La3ScH4I8 [Imm2] was studied in LDA (remark: doubtful: it includes the strain energy of another functional's geometry), where its mixing enthalpy with respect to P63/mmc LaHI₂ and P63/mmc ScHI₂ equals 28.49 meV per atom.